Computed values

In the lab, PuRh3 (Pm-3m) shows a formation enthalpy of -198 kJ/mol (298 K, Knudsen effusion mass spectrometry).
Task: estimate the DFT (r2SCAN) result for PuRh3 in Pm-3m (remark: doubtful).
Answer: E_f 0.0 eV atom⁻¹

Task: estimate the hybrid DFT (HSE06) result for Ta7In in Cmmm (6 GPa).
Answer: calculated bandgap energy 0.0 eV

Task: estimate the PET-OMAD-S (machine-learned potential) result for CaNiCl6 in R-3.
Answer: volume per atom 22 Å³/atom

Task: estimate the rev-vdW-DF2 result for SeO2 in P42/mbc (+6.75% shear strain between [110] and [001]).
Answer: calculated bandgap energy 3.3 eV